DFT results

r2SCAN gives Pd2NpNaP2 (space group #164) a magnetic moment per atom of 0.00 μB per atom. r2SCAN predicts that CrMn2Si (space group #225) has a magnetic moment per atom of 0.97 μB per atom. r2SCAN gives Np2PaNa3S6 (space group #12) a magnetic moment per atom of 0.83 μB per atom. r2SCAN predicts that BaCu(CO3)2 (space group P-1) has a magnetic moment per atom of 0.00 μB per atom. r2SCAN gives MnCr2Mo3B4 (space group #38) a magnetic moment per atom of 0.00 μB per atom. r2SCAN+U gives ordered Mg0.5Cd0.5PuO4 (space group #65) a magnetic moment per atom of 0.00 μB per atom. r2SCAN predicts that Co4Mn3Sb (space group #139) has a magnetic moment per atom of 1.75 μB per atom. r2SCAN predicts that In6Ni6Ca (space group #71) has a magnetic moment per atom of 0.05 μB per atom. r2SCAN+rVV10 predicts that GdI3 (space group #148) has a magnetic moment per atom of 0.00 μB per atom. r2SCAN gives PtIr2Mg3Gd2La (space group #38) a magnetic moment per atom of 0.00 μB per atom. r2SCAN predicts that MnFeSb (space group F-43m) has a magnetic moment per atom of 0.67 μB per atom. r2SCAN+rVV10 predicts that VO12S3 (space group #2) has a magnetic moment per atom of 0.06 μB per atom. r2SCAN gives PuCeH4 (space group #123) a magnetic moment per atom of 0.00 μB per atom. r2SCAN+rVV10 predicts that PuBr4 (space group C2/m) has a magnetic moment per atom of 0.80 μB per atom. r2SCAN+U predicts that NbVO4 (space group P2/c) has a magnetic moment per atom of 0.00 μB per atom. r2SCAN+U+rVV10 predicts that Mn2TlRb2Cl7 (space group #139) has a magnetic moment per atom of 0.00 μB per atom. r2SCAN+U+rVV10 predicts that C2H7MnO8P (space group #14) has a magnetic moment per atom of 0.00 μB per atom. r2SCAN+U gives Mn8KO16 (space group #2) a magnetic moment per atom of 0.52 μB per atom. r2SCAN gives Np3ZnK2O12 (space group #12) a magnetic moment per atom of 0.06 μB per atom. r2SCAN+U+rVV10 predicts that K3Tl3MnBr8 (space group R-3m) has a magnetic moment per atom of 0.33 μB per atom. r2SCAN+rVV10 predicts that MnS2 (space group #11) has a magnetic moment per atom of 0.00 μB per atom. r2SCAN predicts that PuCrLaO6 (space group #163) has a magnetic moment per atom of 0.56 μB per atom. r2SCAN+U predicts that HfFeBi2O6 (space group #14) has a magnetic moment per atom of 0.00 μB per atom. r2SCAN predicts that Cr4MoZr (space group #216) has a magnetic moment per atom of 0.00 μB per atom. r2SCAN+rVV10 predicts that C9H6Cu3O9 (space group #11) has a magnetic moment per atom of 0.04 μB per atom. r2SCAN+U gives V3BaO8 (space group #2) a magnetic moment per atom of 0.08 μB per atom. r2SCAN+U predicts that PdCoRb2Cl6 (space group #166) has a magnetic moment per atom of 0.10 μB per atom. r2SCAN predicts that Ca10Ge6F (space group #121) has a magnetic moment per atom of 0.04 μB per atom. r2SCAN predicts that Rh3VLa2As4 (space group #115) has a magnetic moment per atom of 0.00 μB per atom. r2SCAN gives VPd9Bi2 (space group P4/mmm) a magnetic moment per atom of 0.00 μB per atom. r2SCAN gives Sr4Cs3F12 (space group #204) a magnetic moment per atom of 0.05 μB per atom. r2SCAN gives Cu4Ti3 (space group #139) a magnetic moment per atom of 0.00 μB per atom.